First-principles data

At the r2SCAN meta-GGA level, Y3RhPt2In2Sn (Amm2) shows a bulk modulus B_0 of 111 GPa.
At the r2SCAN meta-GGA level, SmNiZn intermetallic (P-62m) shows an optical absorption per unit volume of a small spherical particle in water between 400 and 700 nm of 16 μm²/μm³ and an optical absorption per unit volume of a small spherical particle in water between 700 and 1350 nm of 5.3 μm²/μm³.
At the r²SCAN+rVV10 level, lanthanum palladium telluride (La4Pd3Te8) (P-4m2) shows a plasma energy ħω_p of 4.51 eV, an RMS Fermi velocity of 12.3 ×10⁵ m/s, a ρ_0 × λ of 30.2 ×10⁻¹⁶ Ω m², a lowest plasma frequency ω_p of 0.24 eV, a maximum Drude plasma frequency of 5.52 eV and a resistivity–mean free path product along the best axis of 20.2 ×10⁻¹⁶ Ω m².
At the r2SCAN meta-GGA level, lithium silver chloride (Li4AgCl5) (P3m1) shows a valence-band separation E_v1 − E_v2 of 0.00 eV.
According to r2SCAN meta-GGA, CsCl-type HfRu has an optical absorption per unit volume of a small spherical particle in water between 400 and 700 nm of 11 μm²/μm³ and an optical absorption per unit volume of a small spherical particle in water between 700 and 1350 nm of 4.6 μm²/μm³.
According to r2SCAN meta-GGA, yttrium silver zinc fluoride (YAgZnF6) (P-31c) has a conduction-band density-of-states effective mass of 0.56 m₀, a conduction band effective density of states N_c at 300 K of 1e+19 cm⁻³, an energy separation between the two lowest conduction bands of 1.45 eV, a hole effective mass of 11 m₀, a density-of-states mass m_d* for holes of 24 m₀ and an effective DOS N_v (T = 300 K) of 3e+21 cm⁻³.
At the HSE06 hybrid DFT level, titanium oxide (Ti5O8) (P1) shows a maximum absolute local magnetic moment on Ti (atomic-sphere integration) of 0.70 Bohr magnetons.
According to HSE06 hybrid DFT, C10H10Br4MnN2 (C2/c) has a computed E_g of 1.83 eV.